Simulation summary

PBEsol run on hexagonal intermetallic Y3Pt2In3 (P-62m) (remark: doubtful) finished: density of states within about 0.2 eV of the Fermi level = 0.535 states/eV per atom
MEAM (force field) run on cubic intermetallic Mn3Ni (Pm-3n) finished: lowest optical phonon at the zone centre (negative if imaginary) = 99.28 cm⁻¹
PET-OMat-S (machine-learned potential) run on triclinic intermetallic Ta2Nb2Ru5Co (P-1) finished: shear modulus (Hill average) = 95.08 GPa, Young's modulus (Hill average) = 252.2 GPa, highest zone-centre vibration of the computed cell = 257.4 cm⁻¹, energy relative to the Cm order with 80% unlike pairs = -0.002 meV/atom, Poisson's ratio (Hill average) = 0.326, longitudinal speed of sound in a polycrystal = 5.530 km/s
HSE06 run on tetragonal intermetallic Ru2AgNiAl4 (P4mm) finished: density of states within about 0.2 eV of the Fermi level = 0.280 states/eV per atom, shear modulus (Hill average) = 85.75 GPa, Young's modulus (Hill average) = 217.6 GPa, elastic constant C11 = 293.2 GPa, elastic constant C12 = 115.7 GPa, elastic constant C13 = 108.5 GPa
HSE06 run on orthorhombic Cu2TiSe2Te (Imm2), -1.5% biaxial strain in the (001) plane finished: theoretical smallest direct gap = 1.414 eV, energy relative to the unstrained cell = 2.498 meV/atom, mean in-plane stress, positive in tension = -0.848 GPa
HSE06 run on NiAs-type TiTe, at 4.5 GPa finished: density of states within about 0.2 eV of the Fermi level = 0.384 states/eV per atom, mean Fermi velocity = 2.833 10⁵ m/s
SevenNet-l3i5 (machine-learned potential) run on orthorhombic MgHg3Se4 (magnesium mercury selenide) (Pmm2) finished: energy relative to the I-42m order = -4.154 meV/atom
MACE-MPA-0 (machine-learned potential) run on K2Ag2CuPdS4 (Cm) finished: formation energy = -0.44 eV per atom
WC run on hexagonal Fe2Si (iron silicide) (P-62m), at 6 GPa finished: density of states within about 0.2 eV of the Fermi level = 0.890 states/eV per atom, spin polarisation near the Fermi level = -18.36 %, largest spin moment on one atom = 1.770 μB
PBEsol run on MgLa3Ru (Pm-3m), -0.5% biaxial strain in the (001) plane finished: density of states within about 0.2 eV of the Fermi level = 0.940 states/eV per atom, energy relative to the unstrained cell = 0.530 meV/atom, mean in-plane stress, positive in tension = -0.479 GPa
PET-OMat-S (machine-learned potential) run on tetragonal intermetallic MnRh5Cu2 (I4/mmm) (remark: without LO-TO splitting) finished: highest zone-center phonon = 242 cm⁻¹
HSE06 run on orthorhombic Cd3CaO4 (cadmium calcium oxide) (Cmmm), +0.5% biaxial strain in the (001) plane finished: theoretical smallest direct gap = 1.550 eV, energy relative to the unstrained cell = 0.403 meV/atom, mean in-plane stress, positive in tension = 1.116 GPa